Calculated properties

sodium- and gallium-codoped wurtzite ZnO, with 16.7% and 16.7% of cation sites occupied, respectively (zero pressure, single Zn32Na8Ga8O48 SQS realization, lowest switching path found with all atoms free to move independently, 48 f.u.) was studied in LDA (remark: not checked against measurements), where its barrier height for polarization switching equals 45.6 meV per formula unit.

Sr- and W-codoped o-HfO2 (Pca2₁), Sr at 3.12% and W at 3.12% of the cation sublattice (unstressed, a single quasi-random Hf30SrWO64 supercell, uniform P reversal in which polar and spacer layers trade places) was studied in LDA (remark: not checked against measurements; the band's highest image may be no saddle; another path to the same state is lower), where its barrier height for polarization switching equals 110.6 meV per formula unit.

ZrO2 in the polar orthorhombic Pca2_1 phase ((011) film, +2% biaxial strain, lowest-barrier unconstrained switching path found, 32 f.u.) was studied in r²SCAN+rVV10 (remark: not checked against measurements), where its barrier height for polarization switching equals 23.2 meV per formula unit.

Within HSE06 on r²SCAN+rVV10 geometries, zinc- and titanium-codoped wurtzite GaN, with 8.33% and 8.33% of cation sites occupied, respectively (ε = 0% (biaxial), (0001) film, Ga40Zn4Ti4N48 SQS supercell, collective wurtzite-to-wurtzite inversion via the layered-hexagonal geometry) (remark: not checked against measurements) is found to have a barrier height for polarization switching of 471.8 meV per formula unit.

polar orthorhombic ZrO2 (S.G. 29, Pca21), 3.12% O site vacancies, uncompensated ((001) film at -2% biaxial strain, Zr32O62 cell, lowest unconstrained path found for polarization reversal in 32 formula units) was studied in PBEsol (remark: not checked against measurements; the path passes a structure below both polar states; a path that begins at a vacancy wasn't tried), where its barrier height for polarization switching equals 27.4 meV per formula unit.